gaseous CrCl3, name: chromium trichloride
functional: binary-encounter-Bethe (BEB) theory on Hartree-Fock orbitals with an ωB97M-V threshold
remark: not checked against measurements; its ionization threshold is unsure; Hartree-Fock's electronic state may differ from DFT's
total EI cross section (100 eV): 11.3 Å²
total EI cross section (200 eV): 9.04 Å²
total EI cross section (500 eV): 5.36 Å²
total EI cross section (1000 eV): 3.26 Å²

gaseous Ta(vinyl)F4, name: tetrafluoro(vinyl)tantalum
functional: binary-encounter-Bethe (BEB) theory on Hartree-Fock orbitals with an ωB97M-V threshold
remark: not checked against measurements; Hartree-Fock's electronic state may differ from DFT's
total EI cross section (100 eV): 11.1 Å²
total EI cross section (200 eV): 9.87 Å²
total EI cross section (500 eV): 6.38 Å²
total EI cross section (1000 eV): 4.03 Å²

gaseous NO2, name: nitrogen dioxide
functional: binary-encounter-Bethe (BEB) theory on Hartree-Fock orbitals with an ωB97M-V threshold
remark: not checked against measurements
total EI cross section (100 eV): 3.95 Å²
total EI cross section (200 eV): 3.54 Å²
total EI cross section (500 eV): 2.29 Å²
total EI cross section (1000 eV): 1.44 Å²

gaseous HfMeF3, name: trifluoro(methyl)hafnium
functional: binary-encounter-Bethe (BEB) theory on Hartree-Fock orbitals with an ωB97M-V threshold
remark: not checked against measurements; Hartree-Fock's electronic state may differ from DFT's
total EI cross section (100 eV): 8.84 Å²
total EI cross section (200 eV): 7.81 Å²
total EI cross section (500 eV): 5.01 Å²
total EI cross section (1000 eV): 3.16 Å²